DFT results

At the HLE16 level, orthorhombic Zr<sub>2</sub>SrBaO<sub>6</sub> (Imm2) shows an electron effective mass of 0.79 m_0. According to r²SCAN, trigonal Al<sub>3</sub>NP<sub>2</sub> (P3m1) has an electron effective mass of 0.21 m_0. At the r²SCAN level, monoclinic Al<sub>3</sub>GaAsP<sub>2</sub>Sb (Cm) shows an electron effective mass of 0.22 m_0. At the GLLB-SC level, orthorhombic MoYN<sub>3</sub> (Ama2) shows an electron effective mass of 0.80 m_0. At the PBEsol level, monoclinic Sn<sub>2</sub>Cs<sub>2</sub>BrCl<sub>5</sub> (Cm) shows an electron effective mass of 0.88 m_0. According to LAK, trigonal Cd<sub>3</sub>MgSeTe<sub>3</sub> (P3m1) has an electron effective mass of 0.14 m_0. At the HSE03 level, KRbCl2F2 (Cmcm) shows an electron effective mass of 1.55 m_0. According to mBJ, Al2GeS (I-42d) has an electron effective mass of 0.37 m_0. At the LDA level, tetragonal Al<sub>2</sub>MgSe<sub>4</sub> (P-42m) shows an electron effective mass of 0.23 m_0. According to r²SCAN, monoclinic CdZn<sub>2</sub>MgTeSSe<sub>2</sub> (Pm) has an electron effective mass of 0.15 m_0. According to rev-vdW-DF2, orthorhombic SnPbCdS<sub>3</sub> (Pmn2<sub>1</sub>) has an electron effective mass of 0.20 m_0. According to PBEsol, rhombohedral Zn<sub>4</sub>HgS<sub>2</sub>Se<sub>3</sub> (R3m) has an electron effective mass of 0.09 m_0.